r²SCAN predicts that Au₂RhY₃Zn₃ in P6̄2m, #189 has an average Bader volume of Y of 15.6 Å3, an average Bader volume of Rh of 23.0 Å3, an average Bader volume of Au of 29.6 Å3 and an average Bader volume of Zn of 17.4 Å3.
r²SCAN gives CaZnGa2 in Cmcm an average Bader volume of Ca of 13.8 Å3, an average Bader volume of Zn of 18.8 Å3 and an average Bader volume of Ga of 22.2 Å3.